{"compound": "zincblende zinc sulphide", "system": "titanium diffusing interstitially, doubly positive, unpaired electrons: 2", "method": "r²SCAN", "remark": "this method missed its lab check", "barrier to long-range migration in 3D [eV]": 1.21}
{"compound": "orthorhombic CsYCdSe3", "space_group": "Cmcm", "system": "nitrogen on the selenium site, site 4c at 0 0.94 0.25", "method": "HSE", "ε(+3/+2) − Ev [eV]": 0.01, "Ec − ε(+3/+2) [eV]": 3.13, "ε(0/-1) − Ev [eV]": 0.50, "Ec − ε(0/-1) [eV]": 2.64}
{"compound": "silicon (Si)", "system": "lithium in an interstitial position paired with substitutional indium", "method": "r²SCAN", "binding energy (In_{Si}^-1 + Li_{i}^+1 ⇌ (In_{Si}-Li_{i})^0, isolated defects minus complex) [eV]": 0.54}
{"compound": "tetragonal CuBO2", "space_group": "I-42d", "system": "chlorine on the oxygen site", "method": "r2SCAN with HSE06 band edges", "ε(+1/0) − Ev [eV]": 2.84, "Ec − ε(+1/0) [eV]": 0.07}